DFT results

Task: estimate the MACE-MPA-0+D3(BJ) (machine-learned potential) result for Ru2PtNiGe4 in Pm (+1.6% biaxial strain in the (001) plane, other dimensions held).
Answer: energy relative to the unstrained cell 8.626 meV/atom and mean in-plane stress, positive in tension 5.533 GPa

Task: estimate the DFT-PBEsol result for tetragonal ordered Ge0.5Si0.5O2 in P-421m (+1.5% uniaxial strain along [001]).
Answer: energy relative to the unstrained cell 2.856 meV/atom and uniaxial stress, positive in tension 7.219 GPa

Q: What does DFT-PBEsol give for monoclinic Cd2 In1 O6 V1 in C2/m (-2% uniaxial strain along [001])?
A: The energy relative to the unstrained cell is 3.434 meV/atom and the uniaxial stress, positive in tension is -4.569 GPa.

Q: What does PBE+D3(BJ) give for trigonal sulfur in P3221 (-3% uniaxial strain along [1-100])?
A: The energy relative to the unstrained cell is 0.931 meV/atom and the uniaxial stress, positive in tension is -0.274 GPa.

Q: What does PBE+D3(BJ) give for monoclinic ordered Hf0.5Ti0.5I4 in P2 (+1% uniaxial strain along [010])?
A: The energy relative to the unstrained cell is 0.153 meV/atom and the uniaxial stress, positive in tension is 0.166 GPa.

Task: estimate the MACE-MPA-0 (machine-learned potential) result for orthorhombic ordered In0.8Al0.2P0.4Sb0.6 in Imm2 (+1% biaxial strain in the (001) plane, other dimensions held).
Answer: energy relative to the unstrained cell 2.114 meV/atom and mean in-plane stress, positive in tension 1.089 GPa

Task: estimate the MACE-MPA-0 (machine-learned potential) result for tetragonal ordered Hf0.5Ti0.5O2 in I-4m2 (+2.4% biaxial strain in the (001) plane).
Answer: energy relative to the unstrained cell 12.28 meV/atom and mean in-plane stress, positive in tension 6.197 GPa

Task: estimate the PET-OMAD-S (machine-learned potential) result for TiMoN2 in P63/mmc (+2% biaxial strain in the (0001) plane, other dimensions held).
Answer: energy relative to the unstrained cell 15.70 meV/atom and mean in-plane stress, positive in tension 12.53 GPa